EAM (force field) run on Mo2Co [Fm-3m] (remark: doubtful: the cell is unstable against strain in DFT) finished: longitudinal sound speed in the polycrystalline material = 5.088 km s⁻¹, transverse wave speed c_T in a polycrystalline solid = 2.149 km s⁻¹, θ_D from the mean sound velocity = 280.6 K
PET-OMat-S (machine-learned potential) run on gamma′-NbCo3 finished: longitudinal sound speed in the polycrystalline material = 6.107 km s⁻¹, transverse wave speed c_T in a polycrystalline solid = 3.433 km s⁻¹, θ_D from the mean sound velocity = 495.3 K
MACE-MPA-0 (machine-learned potential) run on KFe2S6 [Fd-3m] (remark: not the ground state) finished: longitudinal sound speed in the polycrystalline material = 4.359 km s⁻¹, transverse wave speed c_T in a polycrystalline solid = 1.626 km s⁻¹, θ_D from the mean sound velocity = 202.0 K
PBEsol run on rock-salt HgTe finished: longitudinal sound speed in the polycrystalline material = 2.926 km s⁻¹, transverse wave speed c_T in a polycrystalline solid = 1.402 km s⁻¹, θ_D from the mean sound velocity = 156.2 K [lab value: HgTe (F-43m): longitudinal speed of sound 2.76 km/s (298 K), Debye temperature 141.5 K]
GFN1-xTB (tight binding) run on 4H-GeC [P63mc], started as P63mc (form 2) finished: longitudinal sound speed in the polycrystalline material = 7.340 km s⁻¹, transverse wave speed c_T in a polycrystalline solid = 4.385 km s⁻¹, θ_D from the mean sound velocity = 623.7 K
PET-OMAD-S (machine-learned potential) run on Hg4TeSe3 [P-43m] finished: longitudinal sound speed in the polycrystalline material = 2.861 km s⁻¹, transverse wave speed c_T in a polycrystalline solid = 1.305 km s⁻¹, θ_D from the mean sound velocity = 140.5 K
PBE+D3(BJ) run on CdSnAs2 [R-3m] finished: longitudinal sound speed in the polycrystalline material = 3.966 km s⁻¹, transverse wave speed c_T in a polycrystalline solid = 2.069 km s⁻¹, θ_D from the mean sound velocity = 242.9 K [lab value: CdSnAs2 (I-42d): transverse speed of sound 2.06 km/s; CdSnAs2 (chalcopyrite, I-42d): Debye temperature 234 K (calorimetric, 0 K value, low-temperature specific heat)]
PET-OMat-S (machine-learned potential) run on antiperovskite Mn3PdN [Pm-3m] (remark: not the ground state) finished: longitudinal sound speed in the polycrystalline material = 5.222 km s⁻¹, transverse wave speed c_T in a polycrystalline solid = 2.283 km s⁻¹, θ_D from the mean sound velocity = 333.5 K
LAK run on GaSb [F-43m], fixed InSb cell (remark: doubtful) finished: longitudinal sound speed in the polycrystalline material = 3.601 km s⁻¹, transverse wave speed c_T in a polycrystalline solid = 2.443 km s⁻¹, θ_D from the mean sound velocity = 236.6 K [lab value: unstrained GaSb (sphalerite, F-43m): Debye temperature 270 K (at 80 K)]
MACE-MPA-0 (machine-learned potential) run on CaLaNi2O6 [Fm-3m] finished: longitudinal sound speed in the polycrystalline material = 6.268 km s⁻¹, transverse wave speed c_T in a polycrystalline solid = 3.486 km s⁻¹, θ_D from the mean sound velocity = 514.8 K
PET-OMat-S (machine-learned potential) run on ScN [Fm-3m], fixed TiN cell finished: longitudinal sound speed in the polycrystalline material = 11.73 km s⁻¹, transverse wave speed c_T in a polycrystalline solid = 6.780 km s⁻¹, θ_D from the mean sound velocity = 1053 K [lab value: unstrained ScN (Fm-3m): Debye temperature 721 K]
PET-OMat-S (machine-learned potential) run on ScSi3 [Pm-3m], fixed ScGa3 cell finished: longitudinal sound speed in the polycrystalline material = 5.647 km s⁻¹, transverse wave speed c_T in a polycrystalline solid = 2.478 km s⁻¹, θ_D from the mean sound velocity = 320.7 K
PBEsol run on Al3PAsSb [Imm2] finished: longitudinal sound speed in the polycrystalline material = 5.747 km s⁻¹, transverse wave speed c_T in a polycrystalline solid = 3.202 km s⁻¹, θ_D from the mean sound velocity = 368.4 K
MACE-MPA-0 (machine-learned potential) run on BaTiO3 [Pm-3m], on the lattice of BaSnO3 finished: longitudinal sound speed in the polycrystalline material = 5.957 km s⁻¹, transverse wave speed c_T in a polycrystalline solid = 3.563 km s⁻¹, θ_D from the mean sound velocity = 479.8 K [lab value: unstrained BaTiO3 (P4mm): longitudinal speed of sound 5.65 km/s (293 K, sample density 5.5 g/cm3), transverse speed of sound 3160 m/s, or 3.16 km/s (298 K, poled ceramic, constant D (piezoelectrically stiffened))]
MEAM (force field) run on B2 FeCo [Pm-3m] finished: longitudinal sound speed in the polycrystalline material = 6.321 km s⁻¹, transverse wave speed c_T in a polycrystalline solid = 3.191 km s⁻¹, θ_D from the mean sound velocity = 469.5 K
PET-OMat-S (machine-learned potential) run on Li2InCd [Fm-3m], pressure: 2 GPa finished: longitudinal sound speed in the polycrystalline material = 3.492 km s⁻¹, transverse wave speed c_T in a polycrystalline solid = 1.993 km s⁻¹, θ_D from the mean sound velocity = 253.0 K